{"formula": "amorphous InGaZnO_x (In/Ga/Zn molar ratio 3/2/1)", "case": "In atom (neighbours O at 2.07, 2.10, 2.11, 2.13 and 2.34 Å; nearest metal Zn at 2.94 Å; 2.56 Å from the defect) at interstitial H (charge +1; as a hydroxyl; nearest metals In at 2.6 Å, Ga at 2.6 Å, In at 2.8 Å, In at 3.1 Å and In at 3.1 Å)", "xc": "r2SCAN ΔSCF", "remark": "not checked against measurements; a learned potential made the glass; includes a lasting rearrangement of the glass; without the cell's charged background, about 0.2 eV higher per unit of positive charge", "core-level In 3d binding-energy shift (relative to its element's mean in the defect-free film) [eV]": 0.05}
{"formula": "beta-trisilicon tetranitride", "case": "pair made of an Al-on-Si substitution and a N monovacancy, charge state 0, at the N site with 3 Si neighbors at 1.73 Å", "xc": "r²SCAN", "remark": "such values missed their lab check", "initial-state N 1s binding-energy shift from the perfect crystal (one atom 3.6 Å from the defect's centre) [eV]": 0.25}
{"formula": "gas-phase dissociative electron attachment e⁻ + SiH3Me → SiH3 + CH3⁻", "xc": "PBE0-D3(BJ)//ωB97X-D3(BJ)", "remark": "not checked against measurements", "thermochemical threshold energy at 0 K [eV]": 3.71}
{"formula": "monoclinic hafnium(IV) oxide", "case": "Fe-on-Hf substitution, charge +1, spin 5/2, about C1 symmetry, nucleus: O with 1 Fe at 1.80 Å and 2 Hf at 2.15 to 2.19 Å, 1.8 Å from the atom with the most spin", "xc": "r2SCAN on HSE06 geometries", "remark": "in a test radical the isotropic part was over 25% off the all-electron value", "isotropic ¹⁷O hyperfine coupling a [MHz]": -8.24, "axial ¹⁷O hyperfine coupling b (A∥ = a + 2b) [MHz]": -4.43}